Computed values

compound  space group  method  result
HfPtCuAl  #216  DFT (r2SCAN)  interband ε2 (3 eV) 15; interband ε2 (5 eV) 12
Mn<sub>2</sub>RhPt  #123  DFT (r2SCAN)  interband ε2 (3 eV) 21; interband ε2 (5 eV) 5.8
LaFeGe<sub>3</sub>  #107  DFT (r2SCAN)  interband ε2 (0.5 eV) 41; interband ε2 (0.75 eV) 28; interband ε2 (1 eV) 34; interband ε2 (1.25 eV) 31; interband ε2 (1.5 eV) 28; interband ε2 (2 eV) 23
Ca<sub>2</sub>Ir<sub>12</sub>P<sub>7</sub>  #147  DFT (r2SCAN)  interband ε2 (0.5 eV) 38; interband ε2 (0.75 eV) 22; interband ε2 (1 eV) 22; interband ε2 (1.25 eV) 25; interband ε2 (1.5 eV) 19; interband ε2 (2 eV) 18
Ca<sub>3</sub>Au<sub>3</sub>Ga<sub>2</sub>  #63  DFT (r2SCAN)  interband ε2 (3 eV) 7.4; interband ε2 (5 eV) 5.8
Mg<sub>4</sub>NiPt<sub>3</sub>  #139  DFT (r2SCAN)  interband ε2 (0.5 eV) 47; interband ε2 (0.75 eV) 30; interband ε2 (1 eV) 25; interband ε2 (1.25 eV) 22; interband ε2 (1.5 eV) 19; interband ε2 (2 eV) 15
TiFeAs  #129  DFT (r2SCAN)  interband ε2 (0.5 eV) 47; interband ε2 (0.75 eV) 56; interband ε2 (1 eV) 50; interband ε2 (1.25 eV) 42; interband ε2 (1.5 eV) 36; interband ε2 (2 eV) 23
Pd4SbAs  Cmc21  DFT (r2SCAN)  interband ε2 (3 eV) 11; interband ε2 (5 eV) 6.6
Li<sub>4</sub>Pt<sub>2</sub>CdZn  #115  DFT (r2SCAN)  interband ε2 (3 eV) 7.5; interband ε2 (5 eV) 3.3
CaRu<sub>2</sub>Sn<sub>2</sub>B  #123  DFT (r2SCAN)  interband ε2 (0.5 eV) 9.7; interband ε2 (0.75 eV) 12; interband ε2 (1 eV) 34; interband ε2 (1.25 eV) 17; interband ε2 (1.5 eV) 14; interband ε2 (2 eV) 14
Rh<sub>4</sub>Ir<sub>2</sub>Pt<sub>3</sub>  #12  DFT (r2SCAN)  interband ε2 (0.5 eV) 201; interband ε2 (0.75 eV) 94; interband ε2 (1 eV) 64; interband ε2 (1.25 eV) 49; interband ε2 (1.5 eV) 41; interband ε2 (2 eV) 30
Sc3CuN  Imma  DFT (r2SCAN)  interband ε2 (0.5 eV) 17; interband ε2 (0.75 eV) 14; interband ε2 (1 eV) 16; interband ε2 (1.25 eV) 19; interband ε2 (1.5 eV) 15; interband ε2 (2 eV) 13